Calculated properties

Task: estimate the optB88-vdW//rev-vdW-DF2 result for the ring-opening step cyclo[CCHCHCHCH]* -> CHCHCHCCH* on the Ru(10-11) surface (remark: not checked against measurements).
Answer: Δ_rE for separately adsorbed species -0.40 eV

Q: What does r²SCAN give for an O atom (bonded to 1 Ga and 2 Zn; 1.76 Å from the defect) at interstitial H (charge -1; as a hydroxyl; nearest metals Zn at 2.4 Å, Zn at 2.5 Å, Zn at 2.6 Å, Ga at 2.6 Å and Zn at 3.0 Å) in amorphous In-Ga-Zn-O (In:Ga:Zn = 1:3:6) (remark: not checked against measurements; a learned potential made the glass; metals trap two of the electrons, and in HSE06 such forms are almost never as stable as charge +1; includes a lasting rearrangement of the glass; without the cell's charged background, about 0.2 eV higher per unit of positive charge; with the core hole its sign may differ)?
A: The O 1s binding energy shift in the initial-state approximation, relative to the O mean in the pristine film is 0.40 eV and the defect-induced initial-state shift in the O 1s binding energy of the same atom is 0.48 eV.

Task: estimate the PBE0-D3(BJ)//ωB97X-D3(BJ) result for gaseous Ir(CO)(CNMe) (name: carbonyl(methyl isocyanide)iridium) (remark: not checked against measurements; includes a large, rough spin-orbit shift).
Answer: vertical EA 0.47 eV

Q: What does PBE0-D3(BJ) give for the gas-phase reaction SiMe3(OMe) + H2O → SiMe3(OH) + MeOH?
A: The imaginary frequency of the transition state (absolute value) is 525 cm⁻¹, the r‡(O···H), breaking is 1.339 Å, the r‡(Si···O), breaking is 1.918 Å, the length of the incipient O-H bond at the first-order saddle point is 1.082 Å and the length of the incipient Si-O bond at the first-order saddle point is 1.942 Å.

Task: estimate the r²SCAN result for an interstitial O2 molecule in amorphous In-Ga-Zn oxide (In:Ga:Zn = 10:1:1) (cavity-adjacent position occupied in the 0 charge state by spin-triplet O2, both O atoms uncoordinated by metal, ε_F at the CBM, chemical potential taken from O2 gas) (remark: a learned potential made the glass; not checked against measurements, and a related check on crystals missed; without dispersion; one site in one model; includes a lasting rearrangement of the glass).
Answer: defect formation energy, q = -2 0.68 eV

Task: estimate the PBEsol on HSE06 geometries result for a Ta_Si center in Si (charge -1, spin 1, about Td symmetry, nucleus: Si with 4 Si at 2.36 Å, 6.67 Å from the atom with the most spin, mean of 12 alike).
Answer: Voronoi spin population of the atom 0.002 electrons

Task: estimate the PBE0-D3(BJ)//ωB97X-D3(BJ) result for the gas-phase abstraction Ru(PhEt)(chd) + CH3 → Ru(cyclo[C(CH2CH2)CHCHCHCHCH])(chd) + CH4 (PhEt: ethylbenzene, chd: 1,3-cyclohexadiene) (remark: the same calculation in ωB97M-V missed its lab check on transition metals' reaction enthalpies).
Answer: enthalpy of reaction at 298 K -18.2 kJ/mol

Task: estimate the r2SCAN on r2SCAN+rVV10 geometries result for a free-standing (111) film of 5 cation layers cut from polar orthorhombic (Pca21) ZrO2 (polar axis c, with 1 H2O taken up on each face per 46 Å² cell) (remark: the same calculation in r2SCAN+rVV10 missed its lab check; includes the effect of the field from its faces' net charge; it may have no barrier to the lower form; only metastable).
Answer: binding energy per adsorbed H2O relative to the pristine film (negative for favorable binding) -1.533 eV

Q: What does r²SCAN give for an O atom (bonded to 1 Ga and 3 Zn; 2.94 Å from the defect) at interstitial H (charge -1; as H on metal; nearest metals Zn at 1.7 Å, Zn at 1.8 Å, Zn at 2.7 Å, Zn at 3.1 Å and Zn at 3.2 Å) in amorphous In-Ga-Zn-O (In:Ga:Zn = 5:1:6) (remark: not checked against measurements; a learned potential made the glass; usually not the lowest form at this charge; without the cell's charged background, about 0.2 eV higher per unit of positive charge; with the core hole its sign may differ)?
A: The O 1s binding energy shift in the initial-state approximation, relative to the O mean in the pristine film is 0.81 eV and the defect-induced initial-state shift in the O 1s binding energy of the same atom is -0.07 eV.

Task: estimate the PBEsol ΔSCF on r2SCAN geometries result for a Mg_Si center in β-Si3N4 (space group P63/m, #176) (charge -2, atom: N with 2 Si at 1.65 Å and 1 Mg at 1.94 Å, 1.9 Å from the defect) (remark: such values missed their lab check).
Answer: N 1s XPS chemical shift vs. the equivalent site in the defect-free crystal -2.56 eV and N 1s BE shift referenced to the mean over N sites in the pristine host -2.47 eV

Task: estimate the LDA on r2SCAN+rVV10 geometries result for a wurtzite Al0.67Sc0.33N(0001) capacitor with short-circuited Pt(001) electrodes (MFM stack with abrupt interfaces, single-domain FE of 8 cation layers, lower-fraction cation in ordered zigzag chains, FCC platinum strained to the FE lattice) (remark: the same calculation in r2SCAN+rVV10 missed its lab check; the electrode is strained by up to 5.8%; includes any change in the interface's bonding).
Answer: n-type SBH difference between polarization states (away from minus toward the electrode) -0.17 eV

Task: estimate the r2SCAN+rVV10 result for wurtzite AlN with Sc on 8.33% of the cation sites ((0001) film at -2% biaxial strain, one quasi-random Al44Sc4N48 cell).
Answer: Q_Bader(Al), mean 2.50 e, Q_Bader(Sc), mean 1.87 e and Q_Bader(N), mean -2.45 e

Q: What does r2SCAN+rVV10 give for Zr (single atom) / free-standing 1L h-BN with tetravacancy (1 N + 3 adjacent atoms missing) (where the adatom comes to rest)?
A: The Bader charge of Zr is 2.45 e, the μ_Zr (Hirshfeld) is 0.02 μB, the total magnetization is 2 μB, the shortest Zr–N interatomic distance is 2.09 Å and the shortest Zr–B interatomic distance is 2.55 Å.

Q: What does r2SCAN molecular dynamics give for one impact of a neutral 35 eV Ar atom on monoclinic-phase HfO2(-111) without adsorbates (incident along the normal, aimed at a point 0.1 Å from the highest atom, which is O, on a line that passes 0.10 Å from O at the top and 1.82 Å from Hf 0.9 Å below the top, slab at 0 K, depths below the host's highest atom, negative above it) (remark: one trajectory, not a mean)?
A: The rise in potential energy 1 fs into the simulation is -0.01 eV, the rise in potential energy 6 fs into the simulation is 0.15 eV, the rise in potential energy 11 fs into the simulation is 1.86 eV, the rise in potential energy 16.5 fs into the simulation is 9.91 eV, the rise in potential energy 20.5 fs into the simulation is 14.86 eV and the rise in potential energy 26.1 fs into the simulation is 17.79 eV.

Task: estimate the HSE result for migration of the Ni interstitial in Mg1 O1 (path: the lowest for long-range travel, charge 0) (remark: not checked against measurements).
Answer: minimum eigenvalue of ΔP_ij = P_ij(saddle) − ⟨P_ij(ground state)⟩, averaged over orientations, P being the elastic dipole tensor (positive for expansion) -5.8 eV, middle eigenvalue of ΔP = P_saddle − ⟨P_ground state⟩, with ⟨ ⟩ the average over orientations (positive for lattice expansion) -2.1 eV and ΔP_max, largest principal elastic dipole of the transition state after subtracting the orientation-averaged ground-state dipole (positive for dilatation of the crystal) 5.0 eV

Q: What does rev-vdW-DF2 with spin-orbit coupling give for a bilayer of GaSe-type Ga2SSe (Se-Ga-Ga-S from the bottom) on H-MoTe2 in AbA CaaC stacking (bottom-up stacking notation, uppercase anions, strained into a commensurate 1×1 cell) (remark: not checked against measurements)?
A: The vacuum-aligned VBM at K (upper-side vacuum) is -5.235 eV, the share of the VBM partial charge density in layer 1 from the bottom is 100 %, the share of the VBM partial charge density in layer 2 from the bottom is 0.00 %, the E_C(K) − E_vac,top is -4.408 eV, the fraction of the CBM probability density in layer 1 from the bottom is 100 % and the fraction of the CBM probability density in layer 2 from the bottom is 0.00 %.